DFT results

At the r2SCAN meta-GGA level, Li3PdGa2Al3 (P-62m) shows a C44 of 25.12 GPa, a Poisson's ratio ν_H in the Hill approximation of 0.272, a longitudinal sound velocity v_l (polycrystalline) of 5.409 km s⁻¹, a v_t (polycrystal) of 3.029 km s⁻¹ and a Debye temperature Θ_D from the average sound velocity of 404.2 K.